DFT results

crystal & system & theory & remark & standard deviation over sites of the formation energy (charge -1) [eV] \\
\hline
an O vacancy holding one H in amorphous In-Ga-Zn oxide (In:Ga:Zn = 5:1:3) & Fermi level at the conduction band minimum, against ½O2 and ½H2 & HISS & a learned potential made the glass; not checked against measurements; some of its traps are shallow in r2SCAN, and may ionise in a larger cell & 0.43 \\